Computed values

With GGA-PBE, we obtain for rhombohedral Fe<sub>3</sub>NiSb<sub>12</sub> in R-3 a total magnetic moment per atom of 0.1 μB/atom.